When the reaction AsH2C(CH3)3(g) → AsHC(CH3)3* + H* (dissociative adsorption) at the two atoms of one dimer (bare Si and bare Si) on Cl-terminated Si(001)-2×1 (except at the reaction site) (simulation box cross-sectional area: 2.36 nm2) is calculated with r2SCAN+rVV10, the length of the new As-Si bond in the product is 2.40 Å and the length of the new H-Si bond in the product is 1.49 Å.